Formula & Space group & Theory & Result \\
\hline
Rb2YGaCl6 & No. 148 & r2SCAN+rVV10 & average atomic basin volume of rubidium from Bader analysis 30.3 Å³; average atomic basin volume of yttrium from Bader analysis 13.7 Å³; average atomic basin volume of gallium from Bader analysis 22.6 Å³; average atomic basin volume of chlorine from Bader analysis 35.3 Å³ \\
Au6In2Si & R-3m & r2SCAN meta-GGA & average atomic basin volume of gold from Bader analysis 21.1 Å³; average atomic basin volume of indium from Bader analysis 18.6 Å³; average atomic basin volume of silicon from Bader analysis 10.6 Å³ \\
Zn3Mn9O16 & No. 115 & r2SCAN+U & average atomic basin volume of zinc from Bader analysis 10.8 Å³; average atomic basin volume of manganese from Bader analysis 8.4 Å³; average atomic basin volume of oxygen from Bader analysis 12.4 Å³ \\
Nb2VSe6 & No. 2 & r2SCAN+rVV10 & average atomic basin volume of niobium from Bader analysis 13.2 Å³; average atomic basin volume of vanadium from Bader analysis 10.5 Å³; average atomic basin volume of selenium from Bader analysis 28.0 Å³ \\
CsTl2TeSe & No. 11 & r2SCAN+rVV10 & average atomic basin volume of cesium from Bader analysis 39.9 Å³; average atomic basin volume of thallium from Bader analysis 31.0 Å³; average atomic basin volume of tellurium from Bader analysis 47.5 Å³; average atomic basin volume of selenium from Bader analysis 39.6 Å³ \\
Ca3La2Pd2 & No. 12 & r2SCAN meta-GGA & average atomic basin volume of calcium from Bader analysis 19.0 Å³; average atomic basin volume of lanthanum from Bader analysis 39.3 Å³; average atomic basin volume of palladium from Bader analysis 42.2 Å³ \\
Ba5As2O2 & Fmmm & r2SCAN+rVV10 & average atomic basin volume of barium from Bader analysis 29.8 Å³; average atomic basin volume of arsenic from Bader analysis 49.4 Å³; average atomic basin volume of oxygen from Bader analysis 19.6 Å³ \\
LaPdPtIn & No. 187 & r2SCAN meta-GGA & average atomic basin volume of lanthanum from Bader analysis 21.4 Å³; average atomic basin volume of palladium from Bader analysis 21.7 Å³; average atomic basin volume of platinum from Bader analysis 25.1 Å³; average atomic basin volume of indium from Bader analysis 20.2 Å³ \\
C8H8K2O8Zn & No. 15 & r2SCAN+rVV10 & average atomic basin volume of potassium from Bader analysis 20.3 Å³; average atomic basin volume of zinc from Bader analysis 10.4 Å³; average atomic basin volume of hydrogen from Bader analysis 6.5 Å³; average atomic basin volume of carbon from Bader analysis 6.7 Å³; average atomic basin volume of oxygen from Bader analysis 17.2 Å³ \\
CsZnScTe2Se & Cmcm & r2SCAN+rVV10 & average atomic basin volume of cesium from Bader analysis 37.0 Å³; average atomic basin volume of zinc from Bader analysis 14.9 Å³; average atomic basin volume of scandium from Bader analysis 11.6 Å³; average atomic basin volume of tellurium from Bader analysis 44.7 Å³; average atomic basin volume of selenium from Bader analysis 33.0 Å³ \\
Sr2AgGa2 & No. 38 & r2SCAN meta-GGA & average atomic basin volume of strontium from Bader analysis 20.5 Å³; average atomic basin volume of silver from Bader analysis 28.5 Å³; average atomic basin volume of gallium from Bader analysis 32.0 Å³ \\
Zn2Ni3O8 & No. 186 & r2SCAN+U & average atomic basin volume of zinc from Bader analysis 9.2 Å³; average atomic basin volume of nickel from Bader analysis 6.8 Å³; average atomic basin volume of oxygen from Bader analysis 10.9 Å³ \\
SrCa2Au3 & Cmmm & r2SCAN meta-GGA & average atomic basin volume of strontium from Bader analysis 18.6 Å³; average atomic basin volume of calcium from Bader analysis 14.1 Å³; average atomic basin volume of gold from Bader analysis 34.0 Å³ \\
TlIO3 & No. 160 & r2SCAN meta-GGA & average atomic basin volume of thallium from Bader analysis 29.2 Å³; average atomic basin volume of iodine from Bader analysis 15.5 Å³; average atomic basin volume of oxygen from Bader analysis 16.0 Å³ \\
ZrPd6Sn & No. 123 & r2SCAN meta-GGA & average atomic basin volume of zirconium from Bader analysis 12.3 Å³; average atomic basin volume of palladium from Bader analysis 16.6 Å³; average atomic basin volume of tin from Bader analysis 15.8 Å³ \\
Ni3CuBe2 & No. 123 & r2SCAN meta-GGA & average atomic basin volume of nickel from Bader analysis 13.9 Å³; average atomic basin volume of copper from Bader analysis 10.9 Å³; average atomic basin volume of beryllium from Bader analysis 2.0 Å³ \\
Mn4CuAlC2 & No. 187 & r2SCAN meta-GGA & average atomic basin volume of manganese from Bader analysis 10.5 Å³; average atomic basin volume of copper from Bader analysis 14.9 Å³; average atomic basin volume of aluminum from Bader analysis 13.6 Å³; average atomic basin volume of carbon from Bader analysis 9.2 Å³ \\
Sr2InGaO5 & No. 36 & r2SCAN meta-GGA & average atomic basin volume of strontium from Bader analysis 15.7 Å³; average atomic basin volume of indium from Bader analysis 12.1 Å³; average atomic basin volume of gallium from Bader analysis 8.7 Å³; average atomic basin volume of oxygen from Bader analysis 14.1 Å³ \\
Ti6GeSb2 & No. 189 & r2SCAN meta-GGA & average atomic basin volume of titanium from Bader analysis 12.9 Å³; average atomic basin volume of germanium from Bader analysis 24.1 Å³; average atomic basin volume of antimony from Bader analysis 30.3 Å³ \\
AuPO4 & I-4 & r2SCAN meta-GGA & average atomic basin volume of gold from Bader analysis 18.8 Å³; average atomic basin volume of phosphorus from Bader analysis 2.9 Å³; average atomic basin volume of oxygen from Bader analysis 13.3 Å³ \\
V2MoPt8 & No. 12 & r2SCAN meta-GGA & average atomic basin volume of vanadium from Bader analysis 9.2 Å³; average atomic basin volume of molybdenum from Bader analysis 12.1 Å³; average atomic basin volume of platinum from Bader analysis 16.7 Å³ \\
MoRu6Al5 & No. 71 & r2SCAN meta-GGA & average atomic basin volume of molybdenum from Bader analysis 12.6 Å³; average atomic basin volume of ruthenium from Bader analysis 20.7 Å³; average atomic basin volume of aluminum from Bader analysis 5.1 Å³ \\
CsTb2Ag3Te5 & No. 63 & r2SCAN+rVV10 & average atomic basin volume of cesium from Bader analysis 36.7 Å³; average atomic basin volume of silver from Bader analysis 22.9 Å³; average atomic basin volume of terbium from Bader analysis 18.3 Å³; average atomic basin volume of tellurium from Bader analysis 39.6 Å³ \\
C8H24Cl4N2Pb & Cmc21 & r2SCAN+rVV10 & average atomic basin volume of nitrogen from Bader analysis 12.5 Å³; average atomic basin volume of hydrogen from Bader analysis 6.2 Å³; average atomic basin volume of lead from Bader analysis 24.1 Å³; average atomic basin volume of carbon from Bader analysis 9.0 Å³; average atomic basin volume of chlorine from Bader analysis 34.3 Å³ \\